MACE-MPA-0 (machine-learned potential) predicts that K2CaTa2O7 (I4/mmm) (remark: without LO-TO splitting) has a highest zone-center phonon of 789 cm-1.
PBEsol on HSE06 bands with spin–orbit coupling predicts that 2H-SnS2 (P-3m1) has an electron mobility at 300 K (mean over directions) of 54.64 cm²/(V s), an electron mobility at 300 K (in the basal plane) of 64.48 cm²/(V s) and an electron mobility at 300 K (along c) of 34.95 cm²/(V s). Measurements on it find an electron mobility of 18 cm²/(V s) (Hall mobility, n-type) and an electron mobility of 50 cm²/(V s) (single crystal).
hybrid DFT (HSE06) predicts that Ba3Hf2O7 (I4/mmm) has a lowest optical phonon at the zone centre (negative if imaginary) of 63.99 cm⁻¹.
hybrid DFT (HSE06) predicts that NaBeP (P4/nmm) has a calculated band gap of 2.2 eV.